formula & space group & case & theory & remark & result & experiment \\
\hline
RhTaO4 & I41md & (110) surface, ending in 2 O over RhTa & r2SCAN & - & outer atoms move out from slab middle (O) 0.04 Å & - \\
ordered PbZr0.4Ti0.6O3(010) slab & #25 & outermost layer a half layer of PbO, subsurface ZrO2, PbO and TiO2, from the bulk band edges & r2SCAN & - & ionization energy 5.7 eV & - \\
RhI3 & C2/m & - & r2SCAN+rVV10 & - & exfoliation energy 15.6 meV/Å²; exfoliation energy 78 meV/atom; layer ionisation energy 5.87 eV & - \\
Cd3Te2Se & #9 & vanadium-on-Cd substitution, 4a (0, 0.08, 0) & HSE06 & - & transition level above valence band (+1/0) 0.71 eV; transition level below conduction band (+1/0) 0.75 eV & - \\
bismuth tantalate(010) slab & #30 & outermost layer O, subsurface O and BiTa & r2SCAN & - & tensile surface stress averaged over directions 1.9 N/m & - \\
copper magnesium tin sulfide & #121 & Al-on-Mg substitution, under the most favorable growth conditions for the defect & r2SCAN with HSE06 band edges & further charges may be stable & formation energy with Fermi level at valence band top (charge +1) -0.32 eV & - \\
SmAgAs2(112) slab & #129 & outermost layer As, subsurface Sm & r2SCAN & - & tensile surface stress averaged over directions 1.3 N/m & - \\
Tb6FeBi2 & P-62m & (10-10) surface, ending in Tb over Bi and Tb & r2SCAN+rVV10 & - & work function 3.2 eV & - \\
HgBeS2 & #122 & F-on-S substitution, under the most favorable growth conditions for the defect & r2SCAN with HSE06 band edges & - & formation energy with Fermi level at valence band top (charge +1) 0.01 eV; formation energy with Fermi level at valence band top (charge -1) 3.18 eV; formation energy with Fermi level at valence band top (charge -2) 6.17 eV & - \\
Sr2ZrTiO6 & I4/m & (100) surface, ending in O over O and Sr2ZrTiO2, from the bulk band edges & HSE06 & - & electron affinity 2.8 eV & - \\
alpha-beryllium chloride & - & Al-on-Be substitution & r2SCAN+rVV10 with HSE06 band edges & - & unpaired electrons (charge +1) 0.00; unpaired electrons (charge 0) 1; unpaired electrons (charge -1) 0.00; unpaired electrons (charge -2) 1 & - \\
Mg2HgZnS4 & I-42m & Al on Zn's site, in the growth that favours it most & r2SCAN with HSE06 band edges & further charges may be stable & formation energy with Fermi level at valence band top (charge +1) -1.74 eV; formation energy with Fermi level at valence band top (charge -1) 4.15 eV & - \\
Fr2ZrW3O12 & #5 & H at an interstitial site & r2SCAN with HSE06 band edges & further charges may be stable & unpaired electrons (charge +1) 0.00; unpaired electrons (charge 0) 1 & - \\
6H-ZnS & P63mc & F on S's site, site 2b at 1/3 2/3 0.29, in the growth that favours it most & r2SCAN with HSE06 band edges & - & formation energy with Fermi level in mid gap 1.00 eV & - \\
YSc3O6 & Ia-3 & Sc vacancy, in the growth that favours it most & r2SCAN with HSE06 band edges & - & formation energy with Fermi level in mid gap 2.01 eV & - \\
manganese metal(211) slab & #217 & outermost layer Mn, subsurface 3 Mn & r2SCAN & - & work function 3.8 eV & Mn (I-43m): work function 3.95 eV \\
rutile germanium oxide & - & La–vacancy pair moving on the Ge sublattice, charge state -5 & RPA+ on r2SCAN's orbitals & this method missed its lab check & migration barrier (along [0 0 1]) 2.70 eV & - \\
RbPaCl6 & #166 & - & r2SCAN+rVV10 & - & nearest neighbours (Pa–Cl) 2.55 Å; nearest neighbours (Rb–Cl) 3.56 Å & - \\
PdB2O4 & I-42d & N on O's site, site 16e at 0.07 0.66 0.25, in the growth that favours it most & r2SCAN with HSE06 band edges & - & formation energy with Fermi level at valence band top (charge +1) 2.85 eV; formation energy with Fermi level at valence band top (charge 0) 3.28 eV; formation energy with Fermi level at valence band top (charge -1) 5.58 eV & - \\
Rh5Ga2As & Pbam & (010) surface, ending in half a plane of RhAs over Rh & r2SCAN & - & outer atoms move out from slab middle (Rh) -0.31 Å; outer atoms move out from slab middle (As) -0.16 Å & - \\
4H-silicon carbide & #186 & defect pair of O at an interstitial site and a Mg-on-Si substitution & HSE06 & - & net spin moment (charge +1) 1 μB; net spin moment (charge 0) 0 μB; net spin moment (charge -1) 1 μB; net spin moment (charge -2) 0 μB & - \\
disilver trioxide & #43 & vacant Ag site, in equilibrium with the host's decomposition products & r2SCAN with HSE06 band edges & - & formation energy with Fermi level in mid gap 1.91 eV & - \\
Sr2LaPt & P4/nmm & (101) surface, ending in SrLa over Pt & r2SCAN & - & tensile surface stress averaged over directions 0.1 N/m & - \\
wurtzite-stannite Cu2ZnGeS4 & Pmn21 & Li on Zn's site, in the growth that favours it most & r2SCAN with HSE06 band edges & - & formation energy with Fermi level in mid gap 0.01 eV & - \\